Calculated properties

Within DD-PBE0 on HSE06 geometries, a Cu(i)-Lu(Hf) pair in monoclinic HfO2 [P21/c] (charge +1, spin 1/2, about C1 symmetry, nucleus: Cu with 4 O at 1.90 to 1.92 Å and 2 Hf at 2.55 Å, part of the defect and with the most spin) is found to have a spin-up minus spin-down electron count in the atom's Voronoi cell of 0.621 electrons.
Within PBEsol on HSE06 geometries, C on Si's site next to S on C's site in 4H-SiC [P63mc] (4H polytype, charge +1, spin 1/2, on the hexagonal site of C and the quasi-cubic site of Si, about Cs symmetry, nucleus: Si with 4 C at 1.87 to 1.90 Å, 2.63 Å from the atom with the most spin) is found to have a spin-up minus spin-down electron count in the atom's Voronoi cell of 0.030 electrons.